According to r2SCAN, a native Si interstitial (Si_{i}) in W5Si3 (tungsten silicide) [I4/mcm] (remark: not checked against measurements) has an activation volume of migration along the c axis of -0.6 Å³, a Vineyard attempt frequency along c of 5.1 THz and a magnitude of the imaginary frequency at the saddle point along c of 0.8 THz.
According to r2SCAN, Ni–Al vacancy pair in Ni5Al3 intermetallic [Cmmm] (with lattice parameters ordered a < b) (remark: not checked against measurements; a lower path may exist) has an activation volume of migration along the c axis of 1.8 Å³, a Vineyard attempt frequency along c of 9.6 THz and a magnitude of the imaginary frequency at the saddle point along c of 4.8 THz.
At the r2SCAN level, Al–Mo vacancy pair in Al8Mo3 intermetallic [C2/m] (lattice parameter β = 101 deg) (remark: not checked against measurements; a lower path may exist; uses lower magnetic states in which it wasn't relaxed; the path runs obliquely to this direction) shows a migration volume along a of 5.5 Å³, a Vineyard prefactor for migration along a of 28 THz and a modulus of the transition state's imaginary vibrational frequency for the jump along the a axis of 3.2 THz.
According to r2SCAN, Cu on Al's site paired with one Al vacancy in Cu3Al [Pmmn] (with the a axis shorter than b) (remark: not checked against measurements; its lowest form is Cu vacancy plus 2 × Cu on Al's site) has a migration volume along a of 2.5 Å³, a Vineyard prefactor for migration along a of 5.6 THz and a modulus of the transition state's imaginary vibrational frequency for the jump along the a axis of 2.5 THz.
At the r2SCAN level, Zr–Si vacancy pair in ZrSi (zirconium silicide) [Cmcm] (remark: not checked against measurements) shows an activation volume of migration along the c axis of -3.8 Å³, a Vineyard attempt frequency along c of 130 THz and a magnitude of the imaginary frequency at the saddle point along c of 2.3 THz.
At the r2SCAN level, Si on Ni's site paired with one Ni vacancy in NiSi [Pnma] (remark: not checked against measurements; a lower path may exist) shows a migration volume along a of 3.8 Å³, a Vineyard prefactor for migration along a of 89 THz and a modulus of the transition state's imaginary vibrational frequency for the jump along the a axis of 2.2 THz.
According to r2SCAN, a native Pd interstitial (Pd_{i}) in PdAl intermetallic [P2_13] (remark: not checked against measurements) has a ΔV_m of 0.5 Å³, a Vineyard attempt frequency of 2.8 THz and an absolute value of the saddle-point imaginary phonon frequency of 1.6 THz.
According to r2SCAN, the Al vacancy (V_{Al}) in Al3Ni intermetallic [Pnma] (remark: not checked against measurements) has an activation volume of migration along the c axis of -2.6 Å³, a Vineyard attempt frequency along c of 32 THz and a magnitude of the imaginary frequency at the saddle point along c of 2.7 THz.
At the r2SCAN level, substitutional Os on the Al sublattice paired with a single Al vacancy in Os2Al3 intermetallic [I4/mmm] (remark: not checked against measurements; its lowest form is Os vacancy plus 2 × Os on Al's site; uses lower magnetic states in which it wasn't relaxed) shows a ΔV_m for basal-plane hops of -1.9 Å³, an in-plane attempt frequency ν* (Vineyard), basal plane of 250 THz and a magnitude of the imaginary frequency at the saddle point for basal-plane migration of 4.5 THz.
At the r2SCAN level, Ir di-vacancy in Ir [Fm-3m] (remark: not checked against measurements) shows a ΔV_m of 0.6 Å³, a Vineyard attempt frequency of 25 THz and an absolute value of the saddle-point imaginary phonon frequency of 0.7 THz.
According to r2SCAN, substitutional Al on the Ru sublattice paired with a single Ru vacancy in RuAl intermetallic [Pm-3m] (remark: not checked against measurements; uses lower magnetic states in which it wasn't relaxed) has a ΔV_m of 3.1 Å³, a Vineyard attempt frequency of 2.4 THz and an absolute value of the saddle-point imaginary phonon frequency of 3.3 THz.
According to r2SCAN, the Au vacancy (V_{Au}) in AuAl intermetallic [P2_1/m] (lattice parameter β = 92 deg) (remark: not checked against measurements; a lower path may exist) has a saddle-point volume minus initial-state volume for a jump along b of 2.0 Å³, a Vineyard prefactor for migration along b of 9.1 THz and a modulus of the imaginary phonon frequency at the saddle-point configuration, jump along [010] of 1.5 THz.
According to r2SCAN, Al vacancy in CuAl2 [I4/mcm] (remark: not checked against measurements) has a ΔV_m for basal-plane hops of 3.0 Å³, an in-plane attempt frequency ν* (Vineyard), basal plane of 2.5 THz and a magnitude of the imaginary frequency at the saddle point for basal-plane migration of 3.7 THz.
At the r2SCAN level, Ti–Si vacancy pair in TiSi2 (titanium silicide) [Cmcm] (remark: not checked against measurements; a lower path may exist) shows an activation volume of migration along the c axis of 0.5 Å³, a Vineyard attempt frequency along c of 120 THz and a magnitude of the imaginary frequency at the saddle point along c of 4.3 THz.
According to r2SCAN, interstitial Si in IrSi [Pnma] (remark: not checked against measurements; the perfect crystal would probably distort at 0 K; the crystal distorts easily, so it may depend on the cell) has an activation volume of migration along the c axis of 0.9 Å³, a Vineyard attempt frequency along c of 2.1 THz and a magnitude of the imaginary frequency at the saddle point along c of 3.9 THz.
At the r2SCAN level, a native Al interstitial (Al_{i}) in HfAl intermetallic [Cmcm] (remark: not checked against measurements) shows an activation volume of migration along the c axis of 3.0 Å³, a Vineyard attempt frequency along c of 30 THz and a magnitude of the imaginary frequency at the saddle point along c of 3.1 THz.
According to r2SCAN, substitutional Zr on the Al sublattice paired with a single Al vacancy in Al3Zr intermetallic [I4/mmm] (D0_23 structure) (remark: not checked against measurements; may not be converged with the cell's size) has an activation volume of migration along the c axis of 4.3 Å³, a Vineyard attempt frequency along c of 9.4 THz and a magnitude of the imaginary frequency at the saddle point along c of 4.6 THz.
According to r2SCAN, substitutional Y on the Al sublattice paired with a single Al vacancy in Al2Y intermetallic [Fd-3m] (remark: not checked against measurements) has a ΔV_m of 10.1 Å³, a Vineyard attempt frequency of 2.3 THz and an absolute value of the saddle-point imaginary phonon frequency of 4.4 THz.
At the r2SCAN level, the Al vacancy (V_{Al}) in Al3Ir intermetallic [P6_3/mmc] (remark: not checked against measurements; the crystal distorts easily, so it may depend on the cell) shows an activation volume of migration along the c axis of 3.0 Å³, a Vineyard attempt frequency along c of 0.12 THz and a magnitude of the imaginary frequency at the saddle point along c of 2.8 THz.
According to r2SCAN, a native Ni interstitial (Ni_{i}) in Ni2Al3 intermetallic [P-3m1] (remark: not checked against measurements; a lower path may exist) has an activation volume of migration along the c axis of 16.5 Å³, a Vineyard attempt frequency along c of 9.9 THz and a magnitude of the imaginary frequency at the saddle point along c of 3.3 THz.
At the r2SCAN level, a native Zr interstitial (Zr_{i}) in ZrAl intermetallic [Cmcm] (remark: not checked against measurements; its lowest form is Zr on Al's site plus Al interstitial) shows a migration volume along a of -0.9 Å³, a Vineyard prefactor for migration along a of 15 THz and a modulus of the transition state's imaginary vibrational frequency for the jump along the a axis of 1.8 THz.
At the r2SCAN level, a native vanadium interstitial in Al3V intermetallic [I4/mmm] (Al3Ti-type structure) (remark: not checked against measurements; a lower path may exist; uses lower magnetic states in which it wasn't relaxed) shows a ΔV_m for basal-plane hops of 2.7 Å³, an in-plane attempt frequency ν* (Vineyard), basal plane of 19 THz and a magnitude of the imaginary frequency at the saddle point for basal-plane migration of 1.8 THz.
According to r2SCAN, a native Al interstitial (Al_{i}) in CuAl intermetallic [C2/m] (lattice parameter β = 125 deg) (remark: not checked against measurements; its lowest form is Al on Cu's site plus Cu interstitial; the path runs obliquely to this direction) has a migration volume along a of -2.8 Å³, a Vineyard prefactor for migration along a of 330 THz and a modulus of the transition state's imaginary vibrational frequency for the jump along the a axis of 2.8 THz.
According to r2SCAN, Hf on Si's site paired with one Si vacancy in HfSi [Pnma] (remark: not checked against measurements; uses lower magnetic states in which it wasn't relaxed) has a saddle-point volume minus initial-state volume for a jump along b of 5.3 Å³, a Vineyard prefactor for migration along b of 3.7 THz and a modulus of the imaginary phonon frequency at the saddle-point configuration, jump along [010] of 1.2 THz.